Simulation summary

r2SCAN gives tetragonal GaIn2PSb2 in I-4m2 (+2% axial strain in the [001] direction) a lowest optical phonon at the zone centre (negative if imaginary) of 48.42 cm⁻¹.
RPBE gives tetragonal sodium yttrium oxide (NaYO2) in I41/amd a lowest optical phonon at the zone centre (negative if imaginary) of -80.03 cm⁻¹.
LDA predicts that cubic perovskite caesium lead triiodide has a lowest optical phonon at the zone centre (negative if imaginary) of -28.41 cm⁻¹.
EAM (force field) predicts that monoclinic CuNiTi2 in P21/m has a lowest optical phonon at the zone centre (negative if imaginary) of 100.3 cm⁻¹.
SevenNet-l3i5 (machine-learned potential) predicts that trigonal lanthanum lutetium oxide (LaLuO3) in P3m1 has a lowest optical phonon at the zone centre (negative if imaginary) of 89.49 cm⁻¹.
PET-OMat-S+D3(BJ) (machine-learned potential) gives trigonal In3P2As in P3m1 (-1.5% (0001) biaxial strain) a lowest optical phonon at the zone centre (negative if imaginary) of 38.30 cm⁻¹.
PBEsol predicts that cubic BiZnPd2 in Fm-3m has a lowest optical phonon at the zone centre (negative if imaginary) of 94.33 cm⁻¹.
PBE gives ceria (ceric oxide) in Fm-3m (+2% strain along [110], no Poisson relaxation) a lowest optical phonon at the zone centre (negative if imaginary) of 234.0 cm⁻¹.
PBE gives trigonal Sn3SeTe2 in P-3m1 (-0.75% (0001) biaxial strain) a lowest optical phonon at the zone centre (negative if imaginary) of -50.51 cm⁻¹.
SevenNet-l3i5 (machine-learned potential) gives trigonal Zn2Hg2S3Se in P3m1 a lowest optical phonon at the zone centre (negative if imaginary) of 24.36 cm⁻¹.
PBE gives orthorhombic NbZrSi2 in Pmmm (at 7.5 GPa) a lowest optical phonon at the zone centre (negative if imaginary) of 59.38 cm⁻¹.
PBE predicts that rhombohedral CsGeCl3 in R3m (+1.5% uniaxial strain along [1-100]) has a lowest optical phonon at the zone centre (negative if imaginary) of 25.21 cm⁻¹.